Calculations on ScSn<sub>2</sub>TaO<sub>6</sub> (space group Amm2, orthorhombic) with PBEsol yield a formation energy per atom of -2.42 eV/atom.